Computed values

Formula; Space group; Functional; Elastic Debye temperature θD [K]
orthorhombic In1 N3 Sc2; No. 71; DFT (PBE); 655.8